crystal, case, theory, remark, maximum Gibbs energy rise from the reactants or any minimum to a later transition state at 25 °C [kJ mol⁻¹], common logarithm of the transition-state theory (TST) rate per bond per second in 1 molar etchant at 25 °C
"Si-O bond breaking (Hf silicate cluster: Si(OH)₃-OHf(OH)₃, etching species: HF₂⁻, solvent: water)", "3 further explicit waters, etchant at 1 mol/L, associative path", ωB97M-V/C-PCM//B3LYP-D4, "this method missed its lab check; the metal has fewer neighbors than in many solids, so may react far more easily than its film; the metal may hold too few waters; forms with a further bridge, which can be much lower, were left out", 47.7, 4.4